Simulation summary

| crystal | space group | case | method | remark | isotropic ¹⁷⁷Hf hyperfine coupling a [MHz] | axial ¹⁷⁷Hf hyperfine coupling b (A∥ = a + 2b) [MHz] |
|---|---|---|---|---|---|---|
| polar orthorhombic hafnium oxide | Pca2$_1$ | $\mathrm{Si_{Hf}}$-$\mathrm{Zr_{Hf}}$ complex, charge +1, spin 1/2, about C1 symmetry, nucleus: Hf with 7 O at 2.10 to 2.24 Å, 3.62 Å from the atom with the most spin | HSE | the electron may be partly the host's own; the isotropic part lacks core polarization | -7.99 | 0.23 |